Within r2SCAN+rVV10, (Mg, W)-codoped AlN in the rocksalt structure (37.5% and 12.5% of cation sites, respectively) (fully relaxed Al24Mg18W6N48 supercell, one special quasi-random structure) is found to have an effective coordination number of aluminum of 5.5, an average bond distance of Al to its bonded neighbors of 2.040 Å, an effective coordination number of magnesium of 5.8, an average bond distance of Mg to its bonded neighbors of 2.149 Å, an effective coordination number of tungsten of 5.2 and an average bond distance of W to its bonded neighbors of 1.989 Å.
Zn/Zr co-substituted AlN in the layered hexagonal phase, kept flat, with cation-site fractions of 8.33% and 8.33%, respectively (lattice-matched in plane to wurtzite (0001), biaxially strained by +3%, one SQS supercell (Al40Zn4Zr4N48)) was studied in r2SCAN+rVV10, where its effective coordination number of aluminum equals 4.0, its average bond distance of Al to its bonded neighbors equals 1.902 Å, its effective coordination number of zinc equals 4.2, its average bond distance of Zn to its bonded neighbors equals 2.027 Å, its effective coordination number of zirconium equals 4.5 and its average bond distance of Zr to its bonded neighbors equals 2.061 Å.
Mg/Sn co-substituted AlN in the layered hexagonal phase, kept flat, with cation-site fractions of 16.7% and 16.7%, respectively (fully relaxed Al32Mg8Sn8N48 supercell, one special quasi-random structure) was studied in r2SCAN+rVV10, where its effective coordination number of aluminum equals 4.4, its average bond distance of Al to its bonded neighbors equals 1.957 Å, its effective coordination number of magnesium equals 4.7, its average bond distance of Mg to its bonded neighbors equals 2.098 Å, its effective coordination number of tin equals 4.7 and its average bond distance of Sn to its bonded neighbors equals 2.084 Å.
Within r2SCAN+rVV10, O-deficient, Al-doped monoclinic Hf0.25Zr0.75O2 (P21/c), 6.25% of cation sites holding Al and 1.56% of O sites empty for charge neutrality (fully relaxed Zr23Hf7Al2O63 supercell, one special quasi-random structure) is found to have an effective coordination number of aluminum of 5.2, an average bond distance of Al to its bonded neighbors of 1.921 Å, an effective coordination number of zirconium of 6.5, an average bond distance of Zr to its bonded neighbors of 2.130 Å, an effective coordination number of hafnium of 6.7 and an average bond distance of Hf to its bonded neighbors of 2.127 Å.
Within r2SCAN+rVV10, layered hexagonal (held flat) AlN with Mg on 12.5% of the cation sites and Hf on 12.5% of the cation sites, with the dopants filling whole columns along c (stress-free, Al36Mg6Hf6N48 cell) is found to have an effective coordination number of aluminum of 4.4, an average bond distance of Al to its bonded neighbors of 1.952 Å, an effective coordination number of hafnium of 4.8, an average bond distance of Hf to its bonded neighbors of 2.076 Å, an effective coordination number of magnesium of 4.9 and an average bond distance of Mg to its bonded neighbors of 2.087 Å.